*SiF$_{3}$CH$_{3}$ decomposition to *CH$_{3}$ + *SiF$_{3}$ over the Ni/Si-terminated (010) facet of NiSi (lattice constants b < a < c) by optB88-vdW//rev-vdW-DF2 (remark: not checked against measurements) → ΔE of reaction with adsorbates at infinite separation -0.59 eV
CH$_{3}$CH$_{2}$OH(a) → CH$_{2}$CH$_{2}$OH(a) + H(a) on Ru(0001) precovered with 1.3 hexafluoroacetylacetonato ligands/nm², 1.59 nm² cell, hfac: hexafluoroacetylacetonate by rev-vdW-DF2 (remark: not checked against measurements) → ΔE of reaction with adsorbates at infinite separation -0.14 eV
Al(CH$_{3}$)Cl$_{2}$(ads) → Al(CH$_{3}$)Cl(ads) + Cl(ads) on the Rh(100) surface by RPBE//rev-vdW-DF2 (remark: this method puts whole depositions too far uphill) → ΔE of reaction with adsorbates at infinite separation -0.23 eV
CCF$_{2}$(ads) → CCF(ads) + F(ads) on the Ir(100) surface by r²SCAN+rVV10//rev-vdW-DF2 (remark: not checked against measurements) → ΔE of reaction with adsorbates at infinite separation -0.36 eV
the reaction Al(N(CH3)2)2(Me-amd)* → Al(N(CH3)2)(Me-amd)* + N(CH3)2* on Al-terminated NiAl(100), Me-amd: N,N'-dimethylacetamidinate by r²SCAN+rVV10//rev-vdW-DF2 (remark: this method puts whole depositions too far uphill) → ΔE of reaction with adsorbates at infinite separation -0.23 eV
Al$_{2}$SiO$_{5}$ in the amorphous state, reaction Al-O + HCl → Al-Cl + H-O of one molecule with one Al-O bond, one representative scissile bond (1.75 Å), attacked Al centre bound to 4 O, leaving-group O bound to 1 Si and 2 Al at 116° and 150° to the scissile bond by rev-vdW-DF2 on r²SCAN+rVV10 geometries (remark: the same calculation in r2SCAN+rVV10 missed its lab check on reaction energies; a learned potential made the glass; other bonds change too; the search is unsure in glasses with a metal; the attacked bond doesn't fully break) → ΔE$_{rxn}$ (vs. free molecule + empty glass, negative = favourable) 2.17 eV
decomposition of adsorbed BH$_{2}$N(C(CH$_{3}$)(NCH$_{3}$))(CH$_{3}$) to adsorbed N,N'-dimethylacetamidinate and adsorbed BH$_{2}$ over Co(0001), Me-amd: N,N'-dimethylacetamidinate by optB88-vdW//rev-vdW-DF2 (remark: not checked against measurements; a lower, chelated state may have been missed) → ΔE of reaction with adsorbates at infinite separation 0.70 eV
Langmuir–Hinshelwood step Ni(tmeda)Cl$_{2}$* + Al(CH$_{3}$)$_{2}$Cl* → Ni(tmeda)Cl* + Al(CH$_{3}$)$_{2}$Cl$_{2}$* on Al-terminated Ni$_{2}$Al$_{3}$(10$\bar{1}$1), tmeda: tetramethylethylenediamine by optB88-vdW//rev-vdW-DF2 (remark: this method puts whole depositions too far uphill) → ΔE of reaction with adsorbates at infinite separation -0.33 eV
AlH(CH$_{3}$O)* → AlH* + CH$_{3}$O* step on Al-terminated D0₂₃ ZrAl$_{3}$(110) by RPBE//rev-vdW-DF2 (remark: this method puts whole depositions too far uphill) → ΔE of reaction with adsorbates at infinite separation 0.14 eV
SiC (4H polytype, (0001) surface, each top Si singly H-terminated), etch step (*C)Si(OH)3 + H2O(g) → *CH + Si(OH)4(g) (H2O breaking the last Si-C back bond; once the site has reacted with 2 H2O), cell area 0.98 nm² by rev-vdW-DF2//r²SCAN+rVV10 (remark: not checked against measurements; may include the relief of strain in an etched pit; on the hexagonally stacked one of this polytype's two terraces) → overall reaction energy (isolated reactants to isolated products) -2.75 eV, reaction energy ΔE$_{r}$ (free reactants to adsorbed products, desorption excluded) -3.26 eV, desorption energy of the gas-phase product 0.50 eV
reaction MoH2(Cp)* → MoH2* + (Cp)* on Mo/Si-terminated tetragonal MoSi2(110) by rev-vdW-DF2 (remark: this method puts whole depositions too far uphill) → ΔE of reaction with adsorbates at infinite separation 1.33 eV
Si$_{2}$H$_{6}$* → SiH$_{3}$SiH$_{2}$* + H* over Si-terminated tetragonal WSi$_{2}$(112) in the presence of 4.0 N(CH$_{3}$)$_{2}$ per nm², supercell area of 1.24 nm² by rev-vdW-DF2 (remark: not checked against measurements) → ΔE of reaction with adsorbates at infinite separation -0.69 eV
GeSe$_{2}$ in the amorphous state, reaction Ge-Se + H2S → Ge-SH + H-Se of one molecule with one Ge-Se bond, for one representative 2.36 Å Ge–Se bond, attacked Ge coordinated by 4 Se, leaving Se by 2 Ge, Ge–Se–Ge angle 102° by r²SCAN on r²SCAN+rVV10 geometries (remark: the same calculation in r2SCAN+rVV10 missed its lab check on reaction energies; a learned potential made the glass) → ΔE$_{rxn}$ (vs. free molecule + empty glass, negative = favourable) 0.92 eV
CH$_{3}$NH$_{2}$* → CH$_{3}$NH* + H* step on the (001) face of Al/Cu-terminated η2-CuAl, indexed with b < c < a by rev-vdW-DF2 (remark: not checked against measurements) → ΔE of reaction with adsorbates at infinite separation -0.21 eV
the reaction Ti(C6H6)2* → Ti(C6H6)* + C6H6* on Si/Ti-terminated C54-TiSi2(131) (axes a < b < c) by r²SCAN+rVV10//rev-vdW-DF2 (remark: this method puts whole depositions too far uphill) → ΔE of reaction with adsorbates at infinite separation -2.06 eV
conversion of Ta(CH$_{3}$O)$_{5}$(NH)* + H* to Ta(CH$_{3}$O)$_{4}$(NH)* + CH$_{3}$OH* on the N termination of ε-TaN(10$\bar{1}$1) by RPBE//rev-vdW-DF2 (remark: this method puts whole depositions too far uphill) → ΔE of reaction with adsorbates at infinite separation 0.41 eV
PtO(cod)* → Pt(cod)* + O* step on the (111) facet of Pt, cod: 1,5-cyclooctadiene by RPBE//rev-vdW-DF2 (remark: this method puts whole depositions too far uphill) → ΔE of reaction with adsorbates at infinite separation -0.45 eV
splitting of chemisorbed SiClI$_{3}$ into adsorbed SiClI$_{2}$ and an iodine adatom on Si-terminated Mo$_{5}$Si$_{3}$(110) by rev-vdW-DF2 (remark: not checked against measurements) → ΔE of reaction with adsorbates at infinite separation -0.54 eV
Ge(111), with one H on each top Ge atom, etch step (*Ge)GeHCl2 → *GeH + GeCl2(g) (GeCl2 leaving), 1.25 nm² cell by rev-vdW-DF2//r²SCAN+rVV10 (remark: r2SCAN+rVV10 missed its lab check on desorption) → reaction energy to separated products 0.90 eV
CHNC* → CH* + CN* on Al/Ru-terminated RuAl(110) by RPBE//rev-vdW-DF2 (remark: not checked against measurements) → ΔE of reaction with adsorbates at infinite separation -0.78 eV
the reaction AlH3I* → AlH2I* + H* on Al/Cu-terminated θ-CuAl2(101) by rev-vdW-DF2 (remark: this method puts whole depositions too far uphill) → ΔE of reaction with adsorbates at infinite separation -0.29 eV
CH$_{2}$CHCHO(ads) → CH$_{2}$CHCO(ads) + H(ads) on the Ni(111) surface by r²SCAN+rVV10//rev-vdW-DF2 (remark: not checked against measurements) → ΔE of reaction with adsorbates at infinite separation 0.08 eV
InGaZnO$_{4}$ in the amorphous state, reaction Ga-O + H2O → Ga-OH + H-O of one molecule with one Ga-O bond, at one 1.91 Å bond chosen for a low-energy saddle point, where the Ga under attack has 5 O neighbours and the leaving O has 2 Ga and 1 In, its other bonds lying at 104° and 105° to this one by PBE0-D3(BJ) on r²SCAN+rVV10 geometries (remark: the same calculation in r2SCAN+rVV10 missed its lab check on reaction energies; a learned potential made the glass; other bonds change too; the search is unsure in glasses with a metal) → ΔE$_{rxn}$ (vs. free molecule + empty glass, negative = favourable) -0.48 eV
ring opening of adsorbed cyclo[CCCCCHCH] to adsorbed CCCHCHCC on the mixed Si/Ti-terminated Ti$_{5}$Si$_{3}$(0001) surface by RPBE//rev-vdW-DF2 (remark: not checked against measurements; the program warned about an electronic state) → ΔE of reaction with adsorbates at infinite separation -0.43 eV
Si(110):H (1 H per top Si), etch step (*Si)(*SiH)2SiI + I2(g) → (*SiH)2SiI2 + *SiI (I2 breaking the Si-Si back bond), cell area 1.25 nm² by rev-vdW-DF2//r²SCAN+rVV10 (remark: not checked against measurements) → reaction energy at the most favourable site found (product relative to separated reactants) 0.02 eV
α-cristobalite SiO$_{2}$(101) surface with 4.9 single silanol groups/nm², reaction Ga-O-H* + SiMe3(NMe2) → Ga-O-SiMe3* + HNMe2 (next cycle's ligand exchange; following O-H* + GaMe3 → O-GaMe2* + CH4 and then O-GaMe2* + H2O → O-GaMe(OH)* + CH4 and then O-GaMe(OH)* + H2O → O-Ga(OH)2* + CH4; the grafted Ga is bonded to one O and one OH of the surface), cell area 1.63 nm² by HSE06-D3(BJ)//r²SCAN+rVV10 with a ωB97M-V cluster correction (remark: not checked against measurements; the starting surface has a lower form) → overall reaction energy ΔE (isolated reactants → isolated products) -0.75 eV, energy of reaction with all products still adsorbed, relative to the isolated reactants -1.17 eV, gaseous product desorption energy 0.41 eV
Y$_{2}$Si$_{2}$O$_{7}$ in the amorphous state, reaction Y-O + NH3 → Y-NH2 + H-O of one molecule with one Y-O bond, a single bond of length 2.39 Å selected for low TS energy, target Y bound to 8 O, departing O bound to 1 Si plus 2 Y at 92° and 112° from the bond by PBE0-D3(BJ) on r²SCAN+rVV10 geometries (remark: the same calculation in r2SCAN+rVV10 missed its lab check on reaction energies; a learned potential made the glass; other bonds change too; the search is unsure in glasses with a metal) → ΔE$_{rxn}$ (vs. free molecule + empty glass, negative = favourable) 0.01 eV
reaction HfHCp(NH)* → HfCp(NH)* + H* on Hf/N-terminated HfN(100) by r²SCAN+rVV10//rev-vdW-DF2 (remark: this method puts whole depositions too far uphill) → ΔE of reaction with adsorbates at infinite separation 0.64 eV
hydroxylated wurtzite ZnO(0001), with 5.6 bridging OH per nm², reaction O-H* + Hf(NMe2)4 → O-Hf(NMe2)3* + HNMe2 (first ligand exchange), 1.08 nm² cell by r²SCAN+rVV10 (remark: not checked against measurements; the polar slab has an unscreened field) → reaction energy ΔE, separated reactants → separated products, at the most favorable site found -3.19 eV
otherwise clean InP(110), reaction Cl* + H* → HCl(g) (recombinative desorption) at two top atoms that face each other across a trough (In-Cl and P-H), 1.47 nm² cell by rev-vdW-DF2//r²SCAN+rVV10 (remark: not checked against measurements) → reaction energy to the separated products 1.23 eV, reaction energy to the adsorbed products, before desorption 0.95 eV, product desorption energy 0.29 eV
GeS$_{2}$ in the amorphous state, reaction S-S + HBr → S-Br + H-S of one molecule with one S-S bond, bond length 2.06 Å at one typical site, S under attack bonded to 1 S and 1 Ge, leaving S to 1 S and 1 Ge, inclined 94° to the bond by r²SCAN on r²SCAN+rVV10 geometries (remark: the same calculation in r2SCAN+rVV10 missed its lab check on reaction energies; a learned potential made the glass) → ΔE$_{rxn}$ (vs. free molecule + empty glass, negative = favourable) 0.37 eV
hydroxylated β-Ga$_{2}$O$_{3}$ substrate, (010) face, OH site density 5.8 nm^-2 (terminal) and 5.8 nm^-2 (bridging), reaction O-H* + O-ZnEt* → (O)2Zn* + C2H6 (later ligand exchange; following O-H* + ZnEt2 → O-ZnEt* + C2H6; the grafted Zn is bonded to one O and two OH of the surface), 1.37 nm² supercell by HSE06-D3(BJ)//r²SCAN+rVV10 (remark: not checked against measurements) → reaction energy to the separated products -0.01 eV, reaction energy to the adsorbed products, before desorption -0.36 eV, product desorption energy 0.35 eV